With HSE06, on the structure from r²SCAN+U, of the electrons alone, at long wavelengths, we obtain for LiFeO2 (Pna21, No. 33) a birefringence of 0.094 and a refractive index of 1.963. As measured, LiFeO2 (phase not stated) has a refractive index of 2.14 (at 589 nm).
With HSE06, on the structure from r²SCAN+U, of the electrons alone, at long wavelengths, we obtain for V3MoO6 (R3, No. 146) a birefringence of 0.139 and a refractive index of 2.557.
With r²SCAN, of the electrons alone, at long wavelengths, we obtain for ilmenite AgSbO3 (R-3, No. 148) a birefringence of 0.045 and a refractive index of 2.108.
With HSE06, of the electrons alone, at long wavelengths, we obtain for AlNb3O6 (P6322) a birefringence of 1.377 and a refractive index of 2.933.
With r²SCAN, of the electrons alone, at long wavelengths, we obtain for BaSeO3 (R3m, No. 160) a birefringence of 0.106 and a refractive index of 1.909.
Calculations on MoO3 (P63/mcm) with r²SCAN+U, of the electrons alone, at long wavelengths yield a birefringence of 0.444 and a refractive index of 2.264. As measured, MoO3 (Pnma) has a refractive index of 2.3.
Calculations on LiMgBS3 (Cc) with HSEsol, of the electrons alone, at long wavelengths yield a birefringence of 0.152 and a refractive index of 2.028.
With r²SCAN, of the electrons alone, at long wavelengths, we obtain for BaCa(O2)2 (P-1, No. 2) a birefringence of 0.128 and a refractive index of 1.824.